Ni4Cu3Al7 (Amm2) by DFT-PBEsol => density of states within about 0.4 eV of the Fermi level 0.274 states/eV per atom
Rb2NaRuF6 (Fm-3m), neutral interstitial fluorine (F(i)), 30-atom simulation cell by hybrid DFT (HSE06) => density of states within about 0.4 eV of the Fermi level 0.000 states/eV per atom, net spin moment of the cell 2 μB, largest spin moment on one atom 0.729 μB
Ni3Sb2As2 (P21/c) by TM => density of states within about 0.4 eV of the Fermi level 0.507 states/eV per atom
V3GaC2 (P63/mmc), neutral Ga vacancy, 48-atom cell by BEEF-vdW => density of states within about 0.4 eV of the Fermi level 0.586 states/eV per atom
Pd5CuGa6 (C2/m) by DFT-PBEsol => density of states within about 0.4 eV of the Fermi level 0.301 states/eV per atom
MoIr3 (P63/mmc), rhodium replacing molybdenum (Rh(Mo)), sublattice concentration 1/6 by MS-PBEl => density of states within about 0.4 eV of the Fermi level 0.724 states/eV per atom
Sr2Pd4Zn3Al (P-4m2), neutral zinc vacancy defect (Vac(Zn)) (4-fold site), 30-atom simulation cell by MGGAC => density of states within about 0.4 eV of the Fermi level 0.364 states/eV per atom
Sr3PtSn3 (P-1) by hybrid DFT (HSE06) => density of states within about 0.4 eV of the Fermi level 0.341 states/eV per atom